Calculated properties

Q: What does optB86b-vdW give for a sheet of WReSe4 (space group Pmmn) (2 layers)?
A: The work function Φ is 4.28 eV.

Q: What does PBEsol give for a (1 0 1)-oriented surface of Ir3Ti2Ca (space group P4/mmm, No. 123) (film thickness 8.7 Å)?
A: The work function Φ is 3.72 eV.

Task: estimate the r2SCAN+rVV10 result for the (10-11) surface of Sn4Bi2P (space group R-3m) (3.7 Å film).
Answer: work function Φ 4.31 eV

Q: What does HISS give for the (001) surface of TiCo4Ge6 (space group I-42m) (12.7 Å film)?
A: The work function Φ is 5.09 eV.

Task: estimate the PBEsol result for the (001) surface of Mg8PdAu2 (space group Immm) (12.5 Å film).
Answer: work function Φ 3.93 eV

Task: estimate the r2SCAN result for a (1 0 1)-oriented surface of MnTa4Si (space group P4/mcc, No. 124) (film thickness 3.9 Å).
Answer: work function Φ 4.30 eV

Q: What does PBEsol give for a (0 0 1)-oriented surface of CaIrO3 (calcium iridate) (space group Pnma, No. 62) (film thickness 7.9 Å)?
A: The work function Φ is 4.46 eV.

Task: estimate the HSE03 result for a (1 0 0)-oriented surface of Al7Mg2Ca3 (space group C2/m, No. 12) (film thickness 13.8 Å).
Answer: work function Φ 3.40 eV

Task: estimate the HLE17 result for a (1 1 0)-oriented surface of Au2GeBi2 (space group P-1, No. 2) (film thickness 7.7 Å).
Answer: work function Φ 4.71 eV

Q: What does HISS give for a (001)-oriented film of AlCu2 (about 11 Å thick, with tin in place of the outermost aluminum)?
A: The work function Φ is 4.65 eV.

Task: estimate the HSE06 result for a (0 1 0)-oriented surface of Ni3TlO6 (space group C2/m, No. 12) (film thickness 4.2 Å).
Answer: work function Φ 6.55 eV

Task: estimate the r2SCAN+SOC result for a (11-20)-oriented surface of Ru4WTi3 (space group R-3m, No. 166) (film thickness 10.8 Å).
Answer: work function Φ 4.60 eV

Q: What does PBEsol give for a (11-20)-oriented surface of Ti2HfC2 (space group R-3m, No. 166) (film thickness 7.9 Å)?
A: The work function Φ is 3.34 eV.

Q: What does BEEF-vdW give for a (1 1 0)-oriented surface of AlZn2La3 (space group P4/mmm, No. 123) (film thickness 10.4 Å)?
A: The work function Φ is 3.13 eV.

Task: estimate the HSE06 result for a (11-20)-oriented film of Cu4ScP2 (around 8 Å in thickness, indices relative to the ordered structure's axes, outermost Cu exchanged for Co) (remark: doubtful).
Answer: work function Φ 4.03 eV

Q: What does vdW-DF3-opt2 give for the (110) surface of Y5PtAu4 (space group P4/mmm) (7.5 Å film)?
A: The work function Φ is 3.56 eV.

Task: estimate the r2SCAN+SOC result for a (1 0 0)-oriented surface of MoTa (space group C2/m, No. 12) (film thickness 4.0 Å).
Answer: work function Φ 4.18 eV

Q: What does HSE06 give for a (1 1 0)-oriented surface of ZnCuTi4 (space group P4/mmm, No. 123) (film thickness 4.1 Å)?
A: The work function Φ is 4.05 eV.

Task: estimate the PBEsol result for a (1 0 0)-oriented surface of Au2SmSi2 (space group I4/mmm, No. 139) (film thickness 4.3 Å).
Answer: work function Φ 4.15 eV

Task: estimate the PBEsol result for a (110) film of Fr3Bi (about 10 Å thick, with Li for the outermost Fr).
Answer: work function Φ 2.94 eV

Task: estimate the HSE06 result for a (0 0 1)-oriented surface of NaCl-type cerium monoxide (film thickness 12.3 Å).
Answer: work function Φ 2.09 eV

Task: estimate the r2SCAN result for a 2D sheet of ScHCl (space group R-3m, No. 166) (layer count 3).
Answer: work function Φ 3.70 eV

Task: estimate the rMS-RPBEl result for a (1 0 0)-oriented surface of GaIr2Ta (space group I4/mmm, No. 139) (film thickness 4.0 Å).
Answer: work function Φ 4.74 eV

Task: estimate the HSE06 result for the (110) surface of MgInBi (space group F-43m) (7.4 Å film).
Answer: work function Φ 3.87 eV